[r²SCAN+rVV10] (Be, Si)-codoped w-AlN with Be on 4.17% and Si on 4.17% of cation sites, stress-free, one quasi-random Al44Be2Si2N48 cell, single domain: frozen-ion piezoelectric constant e33 = -0.44 C/m2, ion-relaxation contribution to e33 = 1.91 C/m2, clamped-ion elastic stiffness constant c33 = 482 GPa
[DD-RSH-CAM] α-Al2O3 [R-3c], P on O's site (remark: this method missed its lab check on levels): E_ZPL (hole capture, initial charge -1) = 5.62 eV, reorganisation energy λ for hole capture by a centre of charge -1 = 1.23 eV, average phonon energy for hole capture in charge state -1 = 88 meV, lower limit of the Huang-Rhys parameter for hole capture at q = -1 = 14.0, classical energy barrier for hole capture by multiphonon emission at charge -1 = 3.91 eV, vertical emission energy for radiative hole capture by the -1 state = 4.39 eV
[rev-vdW-DF2] one Co atom on free-standing pristine monolayer 1H-NbS2, at the transition state for passing through: energy penalty for distorting the sheet = 3.07 eV
[DD-RSH-CAM] In4AsP3 [P-43m], interstitial W, an ordered alloy (remark: a lower state may be missing; this method missed its lab check on levels): E_ZPL (hole capture, initial charge +1) = 0.71 eV, reorganisation energy λ for hole capture by a centre of charge +1 = 0.23 eV, average phonon energy for hole capture in charge state +1 = 30 meV, lower limit of the Huang-Rhys parameter for hole capture at q = +1 = 7.8, classical energy barrier for hole capture by multiphonon emission at charge +1 = 0.25 eV, vertical emission energy for radiative hole capture by the +1 state = 0.48 eV
[hybrid DFT (HSE06)] Pb2ZrTiO6 [R3m], Ce substituting for Pb, substitutional 3a site bonded to 9 O, mean bond length at the site 2.77 Å, atoms exchanged with the pure elemental phases (remark: a hybrid suits this metal reservoir poorly; not checked against measurements): formation energy with the Fermi level at midgap = -6.76 eV, energetically most favorable charge state, Fermi level halfway between VBM and CBM = 1 e, formation energy in the +2 charge state with the Fermi level at the valence band maximum = -9.82 eV, formation energy in the +1 charge state with the Fermi level at the valence band maximum = -8.72 eV, formation energy in the 0 charge state with the Fermi level at the valence band maximum = -5.52 eV
[DFT (r2SCAN)] α-BeO, beryllium monovacancy (V_Be), charge -2 (remark: a lower structure may have been missed; this charge state may not be the stable one): oxygen–vacancy separation for the 3 closest oxygen atoms = 1.82 Å, distance of the 4th nearest oxygen atom from the vacant lattice site = 1.84 Å
[DFT (r2SCAN)] BN [#216], Co interstitial (Co_i), in the lowest form on its migration path (remark: a rival form or path lies close; not checked against measurements): lowest eigenvalue of the elastic dipole tensor in charge state 0 (positive for lattice expansion) = 17.8 eV, median of the three elastic dipole tensor eigenvalues for the defect with charge 0 (positive when the crystal tends to expand) = 51.4 eV, largest eigenvalue of the defect force-dipole tensor at charge 0 (positive when the defect expands the lattice) = 51.4 eV
[rev-vdW-DF2] F–Si bond cleavage in adsorbed SiF, leaving F* and Si*, on tetragonal MoSi2(112) with Si termination (remark: not checked against measurements; the surface itself rearranges): reaction energy at infinite separation of the adsorbed species = -0.63 eV
[ωB97M-V//ωB97X-D3(BJ)] gaseous AsCl2(OtBu), name: (tert-butoxy)dichloroarsine (remark: the ion is at best metastable): E(cation//cation) − E(cation//neutral) = -0.70 eV
[r²SCAN+rVV10] monoclinic (P21/c) ZrO2 with Co on 3.12% of the cation sites and compensating vacancies on 1.56% of the O sites, stress-free, one quasi-random Zr31CoO63 cell (remark: not checked against measurements): shortest lattice parameter of the pseudocubic cell = 5.135 Å, intermediate pseudocubic lattice constant = 5.217 Å, longest pseudocubic lattice constant = 5.296 Å
[r²SCAN + a Boltzmann size-effect model] Ta2Be [#140], (001) top surface, current along [100], single crystal with fully diffuse surfaces (remark: not checked against measurements; its bulk resistivity comes from a calculation that missed its lab check): ρ_film (5 nm, 295 K) = 50.3 uOhm cm, ρ_film (10 nm, 295 K) = 43.0 uOhm cm, ρ_film (20 nm, 295 K) = 39.4 uOhm cm
[ωB97M-V/SMD//B3LYP-D4 with no outer waters] aqueous [Hf(OH)4(H2O)2] complex, distorted octahedral, singlet: HOMO eigenvalue = -10.552 eV, energy of the lowest unoccupied molecular orbital (which may be diffuse) = 0.599 eV, ΔG_solv (implicit solvent) = -217.2 kJ mol⁻¹, electric dipole moment = 15.72 D
[rev-vdW-DF2//r²SCAN+rVV10] amorphous SiO2 with 4.1 OH per nm², reaction O-H* + RuO4 → O-RuO3(OH)* at a full inhibitor layer of butylphosphonic acid (bound by BuPO3H2 + OH* → PC4H10O3* + H2O; 3.4 per nm²), 1.45 nm² cell (remark: not checked against measurements; one patch of a glass that a learned potential made; the slab has a lower form): transition-state energy relative to the separated reactants = 1.64 eV, reaction barrier from the adsorbed state = 2.18 eV, ΔETS = ETS(with inhibitor) − ETS(without inhibitor), best site on each surface = 0.93 eV, energy of the adsorbed products relative to the separated reactants = 1.66 eV
[harmonic transition-state theory on optB88-vdW//rev-vdW-DF2] *CH3C(O)CHCC → *CH2C(O)CHCC + *H on CoSi2(111) (Si-terminated) (remark: the same calculation in rev-vdW-DF2 missed its lab check on barriers; the surface itself rearranges): log10 of the forward rate coefficient in s⁻¹ at 200 °C = -1.3, log10 of the forward rate coefficient in s⁻¹ at 300 °C = 1.0, log10 of the forward rate coefficient in s⁻¹ at 400 °C = 2.7
[DFT (PBEsol)] P21/c ZrO2 with 3.12% of the cations replaced by Sr, charge-balanced by O vacancies at 1.56% site concentration, stress-free, one quasi-random Zr31SrO63 cell (remark: not checked against measurements): ⟨ε∞⟩ = 5.23
[r²SCAN+rVV10] Mo (110), bare, reaction MoCl5 → MoCl5* (between the inhibitors) at a full inhibitor layer of butylamine (bound by BuNH2 → C4H10N* + ½ H2; 5.9 per nm²), 1.54 nm² cell (remark: not checked against measurements; the inhibitors move aside, over an unknown barrier; the top may be a constrained point on the way into the layer): transition-state energy relative to the separated reactants = 0.28 eV